Computed values

Crystal, Space group, System, Method, Remark, Result
Y4SeO2, R-3m, -0.5% biaxial strain in the (11-20) plane, HSE06 hybrid DFT, -, DOS within ~0.2 eV of E_F 0.315 states/eV per atom; energy difference ΔE with respect to the unstrained lattice 0.574 meV/atom; mean in-plane stress σ_∥ (positive = tensile) -0.957 GPa
NaBaCoH6, #216, -, HSE06 hybrid DFT, -, computed band-gap energy 4.41 eV
SrSi4O9, #188, -, DFT (PBEsol), without LO-TO splitting, highest phonon wavenumber at q = 0 (without LO–TO splitting) 1146 cm-1
Sc2Ti2O7, #227, P = 16 GPa, PET-MAD-S 1.6 (machine-learned potential), -, volume 10.0 Å³ per atom
BaGa2B2O7, Cmcm, -1.5% biaxial strain in the (001) plane, MACE-MPA-0 (machine-learned potential), -, energy difference ΔE with respect to the unstrained lattice 3.692 meV/atom; mean in-plane stress σ_∥ (positive = tensile) -3.072 GPa
ZrTaGaC, P63mc, -, r2SCAN meta-GGA, doubtful, "E_rel (reference: P-3m1 ordering, 0% unlike pairs) -38.62 meV/atom"
YAgO2, #194, -, r2SCAN meta-GGA, doubtful, direction-averaged hole mass m_h (harmonic mean) 1.512 mₑ
Ga4NPAs2, P-4m2, -, N12-SX, -, energy at which optical absorption first reaches 10 per micrometre 2.188 eV; R at 589 nm 31.20 %; index of refraction at 589 nm 3.484; k at 589 nm 0.388; index of refraction at 193 nm 2.121; k at 193 nm 2.893
CoNi2Cu2Al5, #99, -, PET-OMat-S (machine-learned potential), -, elastic stiffness c44 101.8 GPa; Poisson's ratio from the Hill-averaged bulk and shear moduli 0.326; longitudinal wave speed c_L in a polycrystal 6.079 km/s; isotropic aggregate V_S 3.089 km/s; Debye temperature from elastic wave velocities 445.3 K
Ca3MgFe2O9, #164, -, TASK, -, largest local magnetic moment (spin contribution) 2.689 μ_B
YCuTe2, #164, -, r2SCAN meta-GGA, -, mass density 6.477 g/cm^3; mean NN distance 2.921 Å; lattice parameter a 4.233 Å; lattice constant c 6.734 Å; mean bond length between the Cu site and its 6 nearest neighbours 2.871 Å
NbPtGa, #189, -, r2SCAN meta-GGA, -, mass density 12.34 g/cm^3; mean NN distance 2.674 Å; lattice parameter a 7.439 Å; lattice constant c 3.013 Å; mean bond length between the Ga site and its 12 nearest neighbours 2.850 Å
Sr3Zn4Si2, #12, -, PET-MAD-S 1.6 (machine-learned potential), -, enthalpy of formation -0.42 eV per atom
CdSn2Se2Te, #139, -, DFT-LDA, -, DOS within ~0.2 eV of E_F 0.213 states/eV per atom
Ca2LiPt4Ge3, P-4m2, -, DFT (PBEsol), -, lowest zone-center optical phonon frequency (negative if imaginary) 45.66 cm-1
InAl3BAs5, #160, -, AM05, -, volume 22.4 Å³ per atom